Calculated properties

Formula & Symmetry & Case & Functional & Remark & Result \\
\hline
Ni2Si & Pnma & In on Si's site, rich limits set by the pure elements or spontaneous vacancies, ignoring other compounds & RPBE on r²SCAN geometries & not checked against measurements & solution energy of In under Ni-rich conditions, relative to bulk In 0.30 eV; solution energy of In under Si-rich conditions, relative to bulk In 1.84 eV \\
clean InN(0001)-(2×2) surface with In adatoms & - & neutral As atom on N's site, surface cell area 1.30 nm² & rev-vdW-DF2//r²SCAN+rVV10 & r2SCAN+rVV10 missed its lab check & total-energy difference E$_{2nd}$ layer − E$_{6th}$ layer -0.99 eV \\
adsorbate-free 4H-SiC(11$\bar{2}$0) surface & - & intact adsorbed MeOH, adsorption density 0.93 nm⁻² & r²SCAN on r²SCAN+rVV10 geometries & at best metastable, as a reacted form is lower & adsorbate-induced vacuum level shift relative to the adsorbate-free surface -0.78 eV \\
alpha-Al$_{2}$O$_{3}$ & R$\bar{3}$c, no. 167 & Co substitutional on Al, charge -2, spin 1, about C3 symmetry, nucleus: O with 3 Al at 1.78 to 1.90 Å and 1 Co at 2.18 Å, 2.18 Å from the atom with the most spin, mean of 3 alike & r²SCAN on HSE06 geometries & in a test radical the isotropic part was over 25% off the all-electron value & Fermi contact hyperfine coupling a$_{iso}$ of ¹⁷O -19.9 MHz; ¹⁷O anisotropic hfi parameter (A∥ − a)/2 -3.04 MHz \\
bare RuAl(110) & - & ordered monolayer of the phosphonic acid C11H23O3P (R-PO(OH)2 → RPO3H* + ½ H2, R = undec-10-enyl), 3.19 molecules per nm², 2 per cell & optB88-vdW on rev-vdW-DF2 geometries & not checked against measurements; r2SCAN+rVV10's magnetism here may be an artefact; noisy by about 0.05 eV & surface work function prior to functionalisation 4.92 eV \\
reactant complex of the gas-phase reaction Al(CH3CH(CH3)O)(CH3)2 + Si(OH)3(Si(OH)3) → Al(CH3CH(CH3)O)(Si(OH)3)(CH3) + Si(OH)3(CH3) & - & singlet; second reactant: a molecular model of an oxygen vacancy, which is an Si-Si bond; surface modeled: silica & ωB97M-V//ωB97X-D3(BJ) & not checked against measurements & H$_{rel}$ (298 K, separated reactants as zero) -121.9 kJ/mol \\
non-crystalline In–Ga–Zn oxide with [In]:[Ga]:[Zn] = 2:1:1 & - & O atom (bonded to 1 In and 2 Zn; 3.44 Å from the defect) at an O vacancy with one H 3.1 Å away (charge -1; as H on metal; the missing O was bonded to 1 Ga and 2 Zn; the metals nearest to the vacant site are Zn at 1.6 Å, Ga at 1.6 Å, Zn at 2.2 Å, Zn at 2.6 Å and In at 3.3 Å) & r²SCAN & such values missed their lab check; a learned potential made the glass; the structure isn't a minimum in HSE06; it may ionize in a larger cell; metals trap two of the electrons, and in HSE06 such forms are almost never as stable as charge +1 & NQCC C_Q for ¹⁷O 4.65 MHz; quadrupolar asymmetry 0.52 \\
N_O + H near the interface of amorphous SiO$_{2}$ on amorphous InGaZnO$_{4}$ & - & a-InGaZnO$_{4}$ side of interface 1, d = 1.3 Å & HSE06 & one site in one model; the passivant doesn't stay bonded at the defect & total spin magnetic moment (q = +6) 0.00 μ_B \\